Calculations on a Zn atom (bonded to 4 O; 3.71 Å from the defect) at an O vacancy holding one H (charge -1; as H on metal; the missing O was bonded to 2 Ga and 1 Zn; nearest metals Ga at 1.4 Å, Ga at 1.6 Å, Zn at 1.7 Å, Zn at 3.2 Å and Zn at 3.3 Å) in amorphous gallium zinc oxide with an atomic Ga:Zn ratio of 1:5 with r²SCAN (remark: such values missed their lab check; a learned potential made the glass; it may ionize in a larger cell; metals trap two of the electrons, and in HSE06 such forms are almost never as stable as charge +1) yield a ⁶⁷Zn quadrupolar coupling constant C_Q of -24.2 MHz and an EFG tensor asymmetry of 0.73.